{"compound": "trigonal GaIn2N3", "space_group": "P-3m1, no. 164", "method": "PBEsol0", "computed smallest valence-to-conduction band gap at the same k-point [eV]": 2.168}
{"compound": "tetragonal Ag2AuS4TiTl", "space_group": "P-42m, no. 111", "method": "HSE06", "computed smallest valence-to-conduction band gap at the same k-point [eV]": 2.768}
{"compound": "HfSe3", "space_group": "P21/m", "system": "-1% biaxial strain in the (001) plane", "method": "MS-B86bl", "computed smallest valence-to-conduction band gap at the same k-point [eV]": 0.678}
{"compound": "monoclinic HfS3TeZr", "space_group": "Cm, no. 8", "system": "+0.75% biaxial strain in the (100) plane", "method": "r2SCAN+D3(BJ)", "computed smallest valence-to-conduction band gap at the same k-point [eV]": 0.393}